Calculated properties

HSE06 gives the Mg_Hf-Ta_Hf associate in monoclinic hafnium dioxide (P2₁/c) (charge 0, spin 1/2, about C1 symmetry, nucleus: Ta with 7 O at 1.88 to 2.27 Å, part of the defect, 3.72 Å from the atom with the most spin) (remark: transition-metal guests' couplings missed their lab check; this charge is never the stable one; the isotropic part lacks core polarization; in a test radical the isotropic part was over 25% off the all-electron value) a tantalum-181 axial hyperfine constant (A∥ − a)/2 of -0.10 MHz.